First-principles data

Calculations on Ba3Ag2Cd2As4 (P-3m1) with MACE-MPA-0 (machine-learned potential) yield a bulk modulus K of 45 GPa. Calculations on ZrTiZnIn (P4mm) with PET-OMat-S (machine-learned potential) yield a bulk modulus K of 95 GPa. With DFT (r2SCAN), we obtain for HfInN2 (P4/mmm) a bulk modulus K of 208 GPa. Calculations on ZrP (Fm-3m) with DFT (PBEsol) yield a bulk modulus K of 147 GPa. With DFT (PBEsol), we obtain for Cd2HgS2Te (I-4m2) a bulk modulus K of 53 GPa. Calculations on Li2CdI4 (P-42m) with DFT (PBEsol) yield a bulk modulus K of 12 GPa. Calculations on Pd5AgSi (P4/mmm) with hybrid DFT (HSE06) yield a bulk modulus K of 154 GPa. Calculations on SrAl2S2Se2 (Cccm) with PET-MAD-S 1.6+D3(BJ) (machine-learned potential) yield a bulk modulus K of 40 GPa. With DFT (PBEsol), we obtain for Mg4S2SeTe (Amm2) a bulk modulus K of 48 GPa. Calculations on Ti5Re3 (P4/mmm) with DFT (PBEsol) yield a bulk modulus K of 182 GPa. With PET-MAD-S 1.6 (machine-learned potential), we obtain for SrMgPd6 (P4/mmm) a bulk modulus K of 103 GPa. Calculations on Y2SnTe4 (C2/m) with DFT (LDA) yield a bulk modulus K of 36 GPa.